DFT results

| Crystal | Symmetry | System | expt. | Functional | Result |
|---|---|---|---|---|---|
| Al₃AsGa₃P₅ | #25 | substitutional Sn impurity at the P site (site 1 of 3), 1/10 substitution | - | revPBE+D3(BJ) | theoretical widest gap near the Fermi level 0.304 eV; theoretical gap between filled and empty levels 0.000 eV |
| CNNaO | #160 | - | a = 3.576, c = 15.1 Å, density = 1.937 g/cm³ (F5_1 type) | DFT-LDA | lattice constant a 3.462 Å; lattice constant c 14.95 Å; density 2.086 g/cm³; mean distance to the nearest neighbour 1.488 Å; shortest distance between two atoms 1.183 Å |